Simulation summary

Compound, Symmetry, Functional, Electric field gradient (EFG) Vzz at nitrogen nuclei [×10²¹ V/m²], ηQ(N), N quadrupolar coupling constant CQ (absolute value) [MHz], Highest N NQR frequency [MHz]
Sr₉Sb₃N₂, P3̄m1, r2SCAN+rVV10, 0.10, 0.00, 0.048, 0.036